Formula & Case & Method & Remark & E$_B$(W 4f7/2) (E$_F$ = 0, calibrated to one experimental line) [eV] & W 4f7/2 chemical shift referenced to the substrate's own W 4f7/2 line [eV] & W 4f7/2 core-level shift excluding final-state screening, relative to the same line of the substrate [eV] & Final-state relaxation term in BE(W 4f7/2) − BE(substrate W 4f7/2) [eV] \\
\hline
adsorbate-free W (110) facet & surface W atom (bonded to 10 W, and to I of the adsorbate; level with the adsorbate-free surface's top heavy atom; one of 2 alike) beside reacted HI (split into I (on W) and H (on W)), coverage = 0.88/nm2 & r²SCAN ΔSCF on r²SCAN+rVV10 geometries & its lab check passed, but had no case like this; other products may be lower & 31.17 & -0.23 & -0.03 & -0.20 \\